Calculated properties

According to DFT-PBEsol, CSi in No. 187 has a mean density of states in a window of roughly ±0.2 eV centred on E_F of 0.288 states/eV per atom and a mean Fermi speed of 10.85 10⁵ m/s.